DFT results

K2MgBeP2 (space group Ibam, no. 72) was studied in r²SCAN+rVV10 shifted to the HSE06 gap, where its refractive index at long wavelengths equals 2.48, its electronic permittivity equals 6.13, its refractive index at 589 nm equals 2.70, its birefringence at long wavelengths equals 0.082, its birefringence at 589 nm equals 0.112 and its onset of direct absorption at 1 per μm equals 2.80 eV.
Within r²SCAN shifted to the HSE06 gap, AcBeZrN3 (space group P21/m, no. 11) is found to have a refractive index at long wavelengths of 2.69, an electronic permittivity of 7.23, a refractive index at 589 nm of 2.99, a birefringence at long wavelengths of 0.128, a birefringence at 589 nm of 0.330 and an onset of direct absorption at 1 per μm of 1.70 eV.
CrCl2 (chromium(II) chloride) (space group P21/c, no. 14) was studied in r²SCAN+U shifted to the HSE06 gap, where its refractive index at long wavelengths equals 1.82, its electronic permittivity equals 3.32, its refractive index at 589 nm equals 1.86, its birefringence at long wavelengths equals 0.098, its birefringence at 589 nm equals 0.107 and its Abbe number equals 26.
C6H4BrNO2 (space group P21/c, no. 14) was studied in r²SCAN+rVV10 shifted to the HSE06 gap, where its refractive index at long wavelengths equals 1.82, its electronic permittivity equals 3.32, its refractive index at 589 nm equals 1.87, its birefringence at long wavelengths equals 0.436, its birefringence at 589 nm equals 0.481 and its Abbe number equals 23.
Within r²SCAN+U shifted to the HSE06 gap, Ba2Ni(BO3)2 (space group R-3m, no. 166) is found to have a refractive index at long wavelengths of 1.83, an electronic permittivity of 3.33, a refractive index at 589 nm of 1.85, a birefringence at long wavelengths of 0.095, a birefringence at 589 nm of 0.101 and a Abbe number of 55.
BaCuTeF (space group P4/nmm, no. 129) was studied in r²SCAN shifted to the HSE06 gap, where its refractive index at long wavelengths equals 2.46, its electronic permittivity equals 6.04, its refractive index at 589 nm equals 2.66, its birefringence at long wavelengths equals 0.179, its birefringence at 589 nm equals 0.273 and its onset of direct absorption at 1 per μm equals 2.65 eV.
Fr2CuScCl6 (space group Fm-3m, no. 225) was studied in r²SCAN+rVV10 shifted to the HSE06 gap, where its refractive index at long wavelengths equals 1.87, its electronic permittivity equals 3.51, its refractive index at 589 nm equals 1.92, its Abbe number equals 26, its onset of direct absorption at 1 per μm equals 3.83 eV and its calculated onset above band gap equals 0.06 eV.
BaLaCuO4 (space group I4mm, no. 107) was studied in r²SCAN shifted to the HSE06 gap, where its refractive index at long wavelengths equals 2.76, its electronic permittivity equals 7.60, its refractive index at 589 nm equals 4.03, its birefringence at long wavelengths equals 0.243, its birefringence at 589 nm equals 1.273 and its onset of direct absorption at 1 per μm equals 1.93 eV.